Computed values

According to HSE, TaNb3C4 (Pm-3m) has a calculated band gap of 0.00 eV.
According to PBEsol+DMFT, Ti2CB (P-3m1) has a largest lasting moment of a d shell in the paramagnet of 0.060 μB, a largest instantaneous moment of a d shell of 1.522 μB and a mass enhancement of the quasiparticles of 1.075.
According to MS0, HgZn3SeTe3 (Amm2) has a calculated band gap of 0.33 eV.
At the LDA level, BaAu2SiSe2Te2 (C2) (remark: doubtful: it relaxed to a cell whose proportions differ from the given one's by over 8%) shows a volume of 27.7 Å³/atom.
At the HSE level, CaPtSiN (P4/nmm) shows a bulk modulus of 135 GPa.
At the SevenNet-0 (machine-learned potential) level, K2Cd2OSe2 (C2/m) (+3% (010) biaxial strain) (remark: without LO-TO splitting) shows a highest zone-center phonon of 455 cm-1.
At the PET-MAD-S 1.6 (machine-learned potential) level, Y2ScGaN (P4/mmm) shows a shear modulus (Hill average) of 59.65 GPa, a Young's modulus (Hill average) of 144.7 GPa, an elastic constant C11 of 160.0 GPa, an elastic constant C12 of 34.22 GPa, an elastic constant C13 of 49.85 GPa and an elastic constant C33 of 171.4 GPa.
At the r²SCAN level, CoPt7 (I4/mmm) shows a formation energy of -0.09 eV/atom.